Calculated properties

Within rev-vdW-DF2, Al(N(CH3)2)2F(ads) on aluminum/rhodium-terminated RhAl(110) is found to have a minimum adsorbate–surface Al–Rh distance of 2.45 Å, a shortest adsorbate-surface Al-Al bond length of 2.94 Å, a minimum adsorbate–surface N–Al distance of 2.04 Å, an Al–N bond length in the adsorbate of 1.98 Å, a r_max(C–N), adsorbate-internal bonds of 1.49 Å and an Al–F bond length in the adsorbate of 1.69 Å.
Within rev-vdW-DF2, Al(CH3)F2/Rh(111) (remark: some starts fell apart, so it may be short-lived) is found to have a minimum adsorbate–surface Al–Rh distance of 2.57 Å, a minimum adsorbate–surface F–Rh distance of 2.29 Å, an Al–C bond length in the adsorbate of 1.96 Å, a C–H bond length in the adsorbate of 1.10 Å and an Al–F bond length in the adsorbate of 1.74 Å.